Compound  Space group  Method  net magnetization [Bohr magnetons per atom]
Pt40RuFe15  P1, no. 1  r²SCAN  1.2